Simulation summary

Within r2SCAN on rescaled PBEsol geometries, an unsupported 0.68-nm-thick nanosheet with (111) faces, made of Pt [Fm3̄m] (3 atomic layers, with 7.5 O atoms/nm² adsorbed in an ordered layer on the top face) (remark: not checked against measurements) is found to have an adsorption energy per O atom (against ½ O2, negative if bound, without zero-point energy) of -1.20 eV.

Within RPBE on rescaled r2SCAN geometries, an unsupported 3.11-nm-thick nanosheet with (110) faces, made of CuAl₂ [I4/mcm] (29 atomic layers, both faces Al-terminated and cut 1.35 Å above the next Al layer, with 4.9 O atoms/nm² adsorbed in an ordered layer on the top face) (remark: not checked against measurements) is found to have an adsorption energy per O atom (against ½ O2, negative if bound, without zero-point energy) of -3.80 eV.